Compound & Case & Theory & Remark & Result \\
\hline
SnCl$_4$ adsorbed on Si(100)-(2×1) with one OH and one H per dimer, all OH on the same side of the row & adsorbed as the whole molecule, 0.85 per square nanometre & r2SCAN+rVV10 & not checked against measurements; at best metastable, as a reacted form is lower in r2SCAN+rVV10 & binding energy to the surface (negative if bound) -0.83 eV \\
CH$_3$F on hydroxylated α-Al$_2$O$_3$(0001) with 15.3 bridging OH per nm² & adsorbed as the whole molecule, 0.73 per square nanometre & RPBE-D3//r2SCAN+rVV10 & not checked against measurements & binding energy to the surface (negative if bound) -0.32 eV \\
NH3 adsorbed on Ru(0001) precovered with 1.3 dmpd per nm² & 1.59 nm² cell, dmpd: 2,4-dimethylpentadienyl & rev-vdW-DF2 & this method missed its lab check on clean surfaces & ΔE$_{ads}$ (negative for stable adsorption) -0.87 eV \\
EtSH adsorbed on bare α-quartz SiO2(0001), closed by siloxane bridges & adsorbed as the whole molecule, 0.70 per square nanometre & RPA+rSE@PBEsol//r2SCAN+rVV10 & not checked against measurements & binding energy to the surface (negative if bound) -0.27 eV \\
clean c-TaN(100) substrate, distorted, after WCl$_5$ adsorption & adsorbed as the whole molecule, 0.65 per square nanometre & vdW-DF2 & the same calculation in r2SCAN+rVV10 missed its lab check; the thin slab distorts; the surface is metastable, as it has a lower form & binding energy to the surface (negative if bound) -5.48 eV \\
SiMe3(NMe2) adsorbed on hydroxylated bixbyite In2O3(111), with 3.4 bridging OH per nm² & adsorbed as the whole molecule, 0.56 per square nanometre & rev-vdW-DF2//r2SCAN+rVV10 & not checked against measurements & binding energy to the surface (negative if bound) -0.73 eV \\
OH adsorbed on bare In0.5Ga0.5As(110) & coverage 0.69 per nm², intact & ωB97M-V//r2SCAN+rVV10 & the same calculation in r2SCAN+rVV10 missed its lab check; the alloy is an ordered stand-in & binding energy to the surface (negative if bound) -2.54 eV \\
MgCp2 adsorbed on hydroxylated wurtzite ZnO(10-10), with 3.0 terminal OH, 3.0 bridging OH and 3.0 H2O per nm² & adsorbed as the whole molecule, 0.75 per square nanometre & HSE06-D3//r2SCAN+rVV10 & not checked against measurements; partly dissociated, with a bond stretched by over 18%; the gap nearly closes, so it's sensitive to the cell and method; a bond of the surface opens & binding energy to the surface (negative if bound) -1.40 eV \\
Mo(C$_6$H$_6$)$_2$ adsorbate on (2×1)-reconstructed diamond(100) terminated by one H per surface dimer atom & adsorbed as the whole molecule, 0.99 per square nanometre & ωB97M-V//r2SCAN+rVV10 & not checked against measurements & binding energy to the surface (negative if bound) -0.63 eV \\
Ta(NtBu)(NEt2)3 adsorbed on amorphous HfO2 with 6.7 OH per nm² & adsorbed as the whole molecule, 0.42 per square nanometre & r2SCAN+rVV10 & not checked against measurements; one small patch, and a learned potential made the glass; at best metastable, as a reacted form is lower in r2SCAN+rVV10 & binding energy to the surface (negative if bound) -1.52 eV \\
SiMe3(NHSiMe3) adsorbed on fluorinated monoclinic ZrO2(-111), with 18.0 F per nm² & adsorbed as the whole molecule, 0.75 per square nanometre & r2SCAN+rVV10 & not checked against measurements; the surface is metastable, as it has a lower form; a bond of the surface opens & binding energy to the surface (negative if bound) -0.85 eV \\
Mo(N(CH3)2)4 adsorbed on Mo(110) precovered with 9.1 O per nm² & 1.75 nm² surface supercell & RPBE//rev-vdW-DF2 & the same calculation in rev-vdW-DF2 missed its lab check on clean surfaces & ΔE$_{ads}$ (negative for stable adsorption) 0.36 eV \\
Co(CO)$_4$ on Si-terminated CoSi$_2$(111) with 3.6 preadsorbed CO per nm² & 1.12 nm² surface supercell & r2SCAN+rVV10//rev-vdW-DF2 & the same calculation in rev-vdW-DF2 missed its lab check on clean surfaces & ΔE$_{ads}$ (negative for stable adsorption) -1.88 eV; shift in adsorption energy vs. the clean surface (positive if weaker) 0.19 eV \\
ZrCl$_4$ at the H-terminated 4H-SiC(0001) surface, one H atom per topmost Si & adsorbed as the whole molecule, 1.02 per square nanometre & RPBE-D3//r2SCAN+rVV10 & not checked against measurements & binding energy to the surface (negative if bound) -0.37 eV \\
SiMe3(NMe2) adsorbed on a free monolayer of h-BN & coverage 0.74 per nm², intact & r2SCAN+rVV10 & not checked against measurements & binding energy to the surface (negative if bound) -0.50 eV \\
SiI$_2$ on tetragonal MoSi$_2$(112) with Si termination & - & RPBE//rev-vdW-DF2 & the same calculation in rev-vdW-DF2 missed its lab check; a pose with a barely broken bond is lower; some starts fell apart, so it may be short-lived & ΔE$_{ads}$ (negative for stable adsorption) -1.47 eV; reaction energy to form it from the gases HI, SiH$_4$ and H$_2$ -1.50 eV \\